First-principles data

PBE predicts that Ca3NP [Pm-3m] has a longitudinal sound velocity v_l (polycrystalline) of 7.194 km s⁻¹, a transverse sound velocity v_t of the polycrystalline aggregate of 4.545 km s⁻¹ and a θ_D^el of 539.0 K. Measurements on AlSb (F-43m) find a longitudinal speed of sound of 4.91 km/s, a transverse speed of sound of 2.84 km/s and a Debye temperature of 292 K. PBE gives AlSb [F-43m] a longitudinal sound velocity v_l (polycrystalline) of 4.637 km s⁻¹, a transverse sound velocity v_t of the polycrystalline aggregate of 2.656 km s⁻¹ and a θ_D^el of 282.4 K. GFN1-xTB (tight binding) predicts that Al3InGa2P3As3 [Cm] has a longitudinal sound velocity v_l (polycrystalline) of 5.011 km s⁻¹, a transverse sound velocity v_t of the polycrystalline aggregate of 2.674 km s⁻¹ and a θ_D^el of 314.7 K. PET-OMat-S (machine-learned potential) predicts that Ge7C [P-43m] has a longitudinal sound velocity v_l (polycrystalline) of 4.930 km s⁻¹, a transverse sound velocity v_t of the polycrystalline aggregate of 2.869 km s⁻¹ and a θ_D^el of 346.2 K.